[PBEsol ΔSCF on r2SCAN+rVV10 geometries] Si(111), with one H on each top Si atom, surface Si atom (bonded to 3 Si, and to F of the adsorbate; 0.1 Å below the adsorbate-free surface's top heavy atom) beside reacted XeF2 (split into Xe (with no bond to the surface), F (on Si) and HF (with H from the slab, with no bond to the surface)), coverage 0.87 per nm² (remark: its lab check passed, but had no case like this; other products may be lower): EB(Si 2p3/2) (adsorbate-free surface E_vac = 0, calibrated to one experimental line) = 105.22 eV, Si 2p3/2 relative binding energy (substrate line set to zero) = 1.10 eV
[r2SCAN ΔSCF on r2SCAN+rVV10 geometries] (2×2)-O/Ru(0001) (0.25 ML, hcp hollow), Si atom (bonded to 3 H and N; Si-N 1.78 Å) of intact adsorbed trisilylamine, surface coverage 0.99 nm⁻² (remark: its lab check passed, but had no case like this; at best metastable, as a reacted form is lower): Fermi-referenced Si 2p3/2 XPS binding energy calibrated to a single measured peak = 101.09 eV
[PBEsol ΔSCF on r2SCAN+rVV10 geometries] 0.5 ML O(3-fold hollow)/Mo(110)-(2×1), Si atom (in H6NSi3; bonded to 2 H and N, and to Mo of the surface) of reacted trisilylamine (split into H6NSi3 (on Mo and O) and 3 × H (on Mo)), surface coverage 0.89 nm⁻² (remark: its lab check passed, but had no case like this; other products may be lower): Fermi-referenced Si 2p3/2 XPS binding energy calibrated to a single measured peak = 99.96 eV
[PBEsol ΔSCF on r2SCAN+rVV10 geometries] (101) surface of α-cristobalite SiO2 with a single-silanol density of 4.9 nm⁻², surface Si atom (bonded to 3 O, and to S of the adsorbate; 1.4 Å below the adsorbate-free surface's top heavy atom) beside reacted atomic S (turned into HOS (with OH from the slab, on Si)), surface coverage 0.61 nm⁻² (remark: its lab check passed, but had no case like this; other products may be lower): EB(Si 2p3/2) (adsorbate-free surface E_vac = 0, calibrated to one experimental line) = 108.06 eV, Si 2p3/2 relative binding energy (substrate line set to zero) = -0.34 eV
[RPBE ΔSCF on r2SCAN+rVV10 geometries] bare NiSi(010), in the setting Pnma, whose b is the shortest axis, surface Si atom (bonded to 4 Ni and Si, and to Cl of the adsorbate; 0.1 Å above the adsorbate-free surface's top heavy atom; one of 3 alike) beside reacted MoCl5 (split into Cl4Mo (on Ni and Si) and Cl (on Si)), coverage 0.89 per nm² (remark: its lab check passed, but had no case like this; the thin slab distorts; the surface is metastable, as it has a lower form; other products may be lower): Fermi-referenced Si 2p3/2 XPS binding energy calibrated to a single measured peak = 99.86 eV, Si 2p3/2 relative binding energy (substrate line set to zero) = 0.18 eV
[PBEsol ΔSCF on r2SCAN+rVV10 geometries] beta-Si3N4 (0001) (clean surface), surface Si atom (bonded to 3 N, and to C of the adsorbate; 0.2 Å below the adsorbate-free surface's top heavy atom) beside intact adsorbed InMe3, surface coverage 0.67 nm⁻² (remark: its lab check passed, but had no case like this; the surface is metastable, as it has a lower form; partly dissociated, with a bond stretched by over 18%; at best metastable, as a reacted form is lower): EB(Si 2p3/2) (adsorbate-free surface E_vac = 0, calibrated to one experimental line) = 106.04 eV, Si 2p3/2 relative binding energy (substrate line set to zero) = -0.69 eV
[HSE06 ΔSCF on r2SCAN+rVV10 geometries] bare α-Al2O3(0001), Si atom (bonded to 4 F, and to O of the surface) of intact adsorbed SiF4, coverage 0.73 per nm² (remark: its lab check passed, but had no case like this; partly dissociated, with a bond stretched by over 18%; a bond of the surface opens): EB(Si 2p3/2) (adsorbate-free surface E_vac = 0, calibrated to one experimental line) = 110.02 eV
[PBEsol ΔSCF on r2SCAN+rVV10 geometries] clean Si-Co-Si trilayer-terminated CoSi2(111), surface Si atom (bonded to 3 Co and 3 Si, and to O of the adsorbate; 0.1 Å above the adsorbate-free surface's top heavy atom; one of 2 alike) beside intact adsorbed O2, surface coverage 0.91 nm⁻² (remark: its lab check passed, but had no case like this; at best metastable, as a reacted form is lower; a bond of the surface opens): Fermi-referenced Si 2p3/2 XPS binding energy calibrated to a single measured peak = 99.52 eV, Si 2p3/2 relative binding energy (substrate line set to zero) = -0.06 eV
[RPBE ΔSCF on r2SCAN+rVV10 geometries] TiSi2(001) (Strukturbericht C54, clean surface), surface Si atom (bonded to 3 Si and 4 Ti, and to C of the adsorbate; 0.1 Å above the adsorbate-free surface's top heavy atom; one of 2 alike) beside intact adsorbed C2H4, surface coverage 0.64 nm⁻² (remark: its lab check passed, but had no case like this; the thin slab distorts; the surface is metastable, as it has a lower form): Fermi-referenced Si 2p3/2 XPS binding energy calibrated to a single measured peak = 99.38 eV, Si 2p3/2 relative binding energy (substrate line set to zero) = 0.30 eV
[r2SCAN ΔSCF on r2SCAN+rVV10 geometries] (2×2)-O_fcc/Ir(111) at θ_O = 0.25, Si atom (bonded to 2 H and 2 Cl) of intact adsorbed SiH2Cl2, surface coverage 0.98 nm⁻² (remark: its lab check passed, but had no case like this; at best metastable, as a reacted form is lower): Fermi-referenced Si 2p3/2 XPS binding energy calibrated to a single measured peak = 101.63 eV
[PBEsol ΔSCF on r2SCAN+rVV10 geometries] gaseous (diethylamino)silane (SiH3(NEt2)), Si atom (bonded to 3 H and N), in the isolated-molecule limit: silicon 2p3/2 ionisation energy referred to the vacuum level and calibrated against one measured line = 106.52 eV, Si 2p3/2 binding energy shift relative to Si bonded to 4 H in gas-phase SiH4 = -0.58 eV